Q: What does DFT (PBEsol) give for Al₂InGaO₆ (R3)?
A: The density is 5.654 g cm⁻³, the mean nearest-neighbour (NN) spacing is 1.922 angstrom, the cell parameter a is 5.035 angstrom, the c-axis length is 13.43 angstrom and the mean Al-site bond distance (CN = 6) is 1.942 angstrom.